Calculated properties

| Compound | Symmetry | Case | observed | Functional | Remark | Result |
|---|---|---|---|---|---|---|
| Ni$_{3}$CoF$_{8}$ | C222 | - | - | r2SCAN+U | without LO-TO splitting | highest-frequency Γ mode without LO–TO splitting 491 cm⁻¹ |
| Sc$_{3}$ZrO$_{6}$ | P2$_{1}$/m | - | - | DFT-r2SCAN | may be too low, without LO-TO splitting | maximum phonon frequency 650 cm⁻¹ |
| Ag$_{2}$Bi$_{2}$Al$_{2}$S$_{3}$Cl$_{8}$ | P$\bar{6}$2c | - | - | r2SCAN+rVV10 | without LO-TO splitting | highest-frequency Γ mode without LO–TO splitting 564 cm⁻¹ |
| MnTiO3 | R3c | at 600 K | - | r2SCAN+U | - | lattice thermal conductivity along the a axis 4.0 W/mK; b-direction phonon thermal conductivity k$_{ph}$ 4.0 W/mK; lattice thermal conductivity along [001] 3.8 W/mK |
| half-Heusler LiMgAs | - | - | - | DFT-r2SCAN | signs depend on the cell's orientation | Pockels coefficient r$_{41}$ 1.80 pm/V |
| AgSb$_{2}$TeS$_{3}$ | R$\bar{3}$m | - | - | r2SCAN+rVV10 | has imaginary modes; without LO-TO splitting | highest-frequency Γ mode without LO–TO splitting 306 cm⁻¹ |
| BaNiTeO6 | P312 | - | - | DFT-r2SCAN | signs depend on the cell's orientation | frequency-doubling coefficient d$_{22}$ 12.6 pm/V |
| ScAs$_{3}$O$_{9}$ | Cc | at 300 K | - | DFT-r2SCAN | - | lattice thermal conductivity along the a axis 2.0 W/mK; b-direction phonon thermal conductivity k$_{ph}$ 2.0 W/mK; lattice thermal conductivity along [001] 1.8 W/mK |
| SrCu$_{2}$F$_{8}$ | I422 | - | - | r2SCAN + SOC | The holes are so heavy that they may hop rather than move in bands, which the calculation assumes | σ/τ (undoped, 900 K) 8e-05 ×10¹⁸ per Ω m s |
| zinc perrhenate (ZnRe$_{2}$O$_{8}$) | P$\bar{3}$m1 | - | ZnRe2O8 (phase not stated): density = 5.46 g/cm³ | r2SCAN+rVV10 | - | energy above the convex hull 0.0 meV atom⁻¹; crystal binding energy relative to isolated atoms 5.42 eV atom⁻¹; mass density 5.54 g/cm^3; ΔE$_{f}$ with SOC -1.727 eV atom⁻¹ |
| TaNiTe$_{5}$ | Cmcm | - | - | HSE06 + SOC | - | a-axis electrical conductivity per relaxation time σ/τ of the undoped material at 300 K 340 ×10¹⁸ per Ω m s; a-axis electrical conductivity per relaxation time σ/τ of the undoped material at 600 K 340 ×10¹⁸ per Ω m s; a-axis electrical conductivity per relaxation time σ/τ of the undoped material at 900 K 330 ×10¹⁸ per Ω m s; ratio of b-axis electrical conductivity to relaxation time at 300 K without doping 28 ×10¹⁸ per Ω m s; ratio of b-axis electrical conductivity to relaxation time at 600 K without doping 29 ×10¹⁸ per Ω m s; ratio of b-axis electrical conductivity to relaxation time at 900 K without doping 30 ×10¹⁸ per Ω m s |
| CaPdF$_{4}$ | I4/mcm | - | - | DFT-r2SCAN | - | position of the strongest Raman peak 515 cm⁻¹; area percentage of the strongest Raman peak 52; scattering efficiency of the strongest Raman line 190 ×10⁻⁹ per cm per sr; total Raman efficiency S$_{tot}$ 370 ×10⁻⁹ per cm per sr; average ion-clamped dielectric constant 2.76 |
| NaClO$_{2}$·3H$_{2}$O | P$\bar{1}$ | - | - | r2SCAN+rVV10 | - | mean Na on-site force constant 65 N/m; mean H on-site force constant 264 N/m; mean Cl on-site force constant 352 N/m; mean O on-site force constant 408 N/m |
| chalcopyrite MgSiN2 | I-42d | at 300 K | - | DFT-r2SCAN | - | frequency at which the normalised accumulated lattice thermal conductivity reaches 50% 139 cm⁻¹; frequency at which the normalised accumulated lattice thermal conductivity reaches 90% 328 cm⁻¹ |
| TaBaF₇ | P2₁/m | temp. 300 K | - | DFT-r2SCAN | - | median heat-carrier MFP 2.3 nm; median group velocity of heat-carrying phonons 1.7 km s⁻¹; median phonon scattering time for heat-carrying modes 1.4 ps |
| Zr6AuIn | Pm-3 | - | - | DFT-r2SCAN | - | ⟨v_F²⟩^(1/2) 0.31 ×10⁶ m/s; ω$_{log}$ 15 meV; root-mean-square phonon energy ħω_2 weighted by electron–phonon coupling 16 meV; electron-phonon coupling constant λ times mean square phonon energy 120 meV²; phonon energy at 50% of the integrated e-ph coupling strength λ 15 meV; maximum phonon energy 30 meV |
| CuC$_{4}$N$_{2}$H$_{4}$Cl$_{2}$ | C2/m | - | - | r2SCAN+rVV10 | - | average frequency weighted by the Cu partial VDOS 175 cm⁻¹; average frequency weighted by the C partial VDOS 862 cm⁻¹; average frequency weighted by the N partial VDOS 749 cm⁻¹; average frequency weighted by the H partial VDOS 1680 cm⁻¹; average frequency weighted by the Cl partial VDOS 162 cm⁻¹ |
| V$_{3}$GeN | Cmcm | - | - | DFT-r2SCAN | - | dν/dP of the highest-wavenumber mode 2.4 cm-1/GPa; Grüneisen parameter of the highest-frequency mode 0.74; bulk modulus of elasticity 206 GPa |
| lanthanum yttriate (LaYO$_{3}$) | P2$_{1}$/m | - | LaYO3 (Pnma): linear thermal expansion coefficient = 11.1 10⁻⁶/K (doped with 10 mol% Sr, dry air, dilatometry) | DFT-r2SCAN | - | average linear CTE at 100 K 4.6 ×10⁻⁶ K⁻¹; average linear CTE at 200 K 7.4 ×10⁻⁶ K⁻¹; average linear CTE at 300 K 8.6 ×10⁻⁶ K⁻¹; average linear CTE at 400 K 9.2 ×10⁻⁶ K⁻¹; average linear CTE at 500 K 9.5 ×10⁻⁶ K⁻¹; average linear CTE at 700 K 9.8 ×10⁻⁶ K⁻¹ |
| Ba$_{2}$SrAl$_{2}$As$_{4}$ | C2/m | valence-band holes | - | r2SCAN + SOC | The undoped crystal's own electrons and holes change the coefficient by 10 μV/K or more up to 10¹⁸ per cm³ at 600 K and up to 10¹⁹ at 900 K, and the second set's often at heavier doping and lower temperature too. Those values, of which some even have their sign reversed, hang on the gap, and on giving electrons and holes the same relaxation time. r2SCAN usually makes a gap too narrow. HSE06 gives these bands a gap of 0.76 eV | Seebeck coefficient at 300 K and a carrier concentration of 1e+18 cm⁻³ 521 μV K⁻¹; Seebeck coefficient at 300 K and a carrier concentration of 1e+19 cm⁻³ 326 μV K⁻¹; Seebeck coefficient at 300 K and a carrier concentration of 1e+20 cm⁻³ 153 μV K⁻¹; Seebeck coefficient at 300 K and a carrier concentration of 1e+21 cm⁻³ 39 μV K⁻¹ |
| copper monoxide (CuO) | I4/m | - | - | DFT-r2SCAN | - | single-axis rms displacement u$_{rms}$ (Cu, 298 K) 0.081 Å; single-axis rms displacement u$_{rms}$ (O, 298 K) 0.085 Å |
| SiAsSe | Pnna | valence-band holes | - | r2SCAN + SOC | - | max. power factor/τ (T = 300 K) 13 ×10¹⁰ W/(m K² s); max. power factor/τ (T = 600 K) 20 ×10¹⁰ W/(m K² s); max. power factor/τ (T = 900 K) 21 ×10¹⁰ W/(m K² s) |
| Ca2NiPtO6 | P21/c | at 600 K | - | r2SCAN+U | metallic, and in good metals electrons carry most of the heat; the lattice part leaves out scattering by electrons, so may be too high | κ$_{L}$ 2.1 W/mK; phonon thermal conductivity of the isotopically pure crystal 2.1 W/mK; κ$_{lat}$ (grain size 100 nm) 1.9 W/mK; phononic thermal diffusivity 0.62 mm²/s; constant-volume heat capacity 3.44 MJ/(m³ K); heat-capacity-weighted relative anharmonic linewidth (% of phonon frequency) 5.9 |
| ZrCoP | Pnma | - | - | DFT-r2SCAN | - | vibrational Helmholtz energy A$_{vib}$ at 50 K 46 meV atom⁻¹; vibrational Helmholtz energy A$_{vib}$ at 100 K 44 meV atom⁻¹; vibrational Helmholtz energy A$_{vib}$ at 200 K 33 meV atom⁻¹; vibrational Helmholtz energy A$_{vib}$ at 298 K 12 meV atom⁻¹; vibrational Helmholtz energy A$_{vib}$ at 600 K -91 meV atom⁻¹; vibrational Helmholtz energy A$_{vib}$ at 1000 K -287 meV atom⁻¹ |